We ran DFT-r2SCAN on a neutral vacancy on the zinc sublattice (site 1 of 2) in Zn6Ag6Sr (No. 12) (26-atom cell, from the pure elements) and found that its formation energy is 0.82 eV.
When a neutral tellurium antisite on the cadmium site (next to 2 Se and 2 Te) in ZnCd4SeTe4 (No. 119) (30-atom cell, from the pure elements) is calculated with optB88-vdW (remark: doubtful: it includes the strain energy of another functional's geometry), the formation energy is 2.64 eV.
When a neutral Rb vacancy in RbEuO2 (R-3m) (28-atom cell, from the pure elements) is calculated with DFT-PBEsol, the formation energy is 1.66 eV.
When a neutral vacancy on the platinum sublattice (site 4 of 4) in Pt8YSr3 (No. 8) (36-atom cell, from the pure elements) is calculated with DFT-HSE06 (remark: doubtful: it includes the strain energy of another functional's geometry), the formation energy is 2.22 eV.
When a neutral Zn-on-Sn antisite in RuZnSn4 (I4/mcm) (24-atom cell, from the pure elements) is calculated with PET-OMAD-S (machine-learned potential), the formation energy is 0.19 eV.
When a neutral H interstitial in CsRbIn2O2 (Cm) (36-atom cell, from the pure elements) is calculated with DFT-HSE06 (remark: doubtful: it includes the strain energy of another functional's geometry), the formation energy is 0.73 eV.
We ran DFT-r2SCAN on a neutral Hf vacancy in HfTa2Si2 (P4/mbm) (30-atom cell, from the pure elements) and found that its formation energy is 3.64 eV.
We ran DFT-PBEsol on a neutral silicon antisite on the germanium site in Ti2SiGe (No. 47) (32-atom cell, from the pure elements) and found that its formation energy is -0.19 eV.
When a neutral vacancy on the iridium sublattice in CuIr2Sc4Mg (No. 166) (32-atom cell, from the pure elements) is calculated with DFT-HSE06 (remark: doubtful: it includes the strain energy of another functional's geometry), the formation energy is 3.58 eV.
When a neutral Zn vacancy (site 1 of 3) in Ba4PdZn3 (Pmm2) (32-atom cell, from the pure elements) is calculated with PET-OMat-S (machine-learned potential), the formation energy is 0.51 eV.
When a neutral vacancy on the arsenic sublattice in MnBaAs2O8 (No. 12) (36-atom cell, from the pure elements) is calculated with r2SCAN+rVV10 (remark: not the ground state; doubtful: it includes the strain energy of another functional's geometry), the formation energy is 8.48 eV.
When a neutral silicon antisite on the palladium site in PdCoSi (No. 129) (24-atom cell, from the pure elements) is calculated with r2SCAN+rVV10, the formation energy is 1.21 eV.